Compound	Space group	System	Theory	Result
C18H16S2	P21/c	at 3 GPa	r²SCAN+rVV10	electron effective mass 2.25 electron masses
LaPt4AuGa2	R-3m	-	PET-OMat-S (machine-learned potential)	volume 18.9 Å³ per atom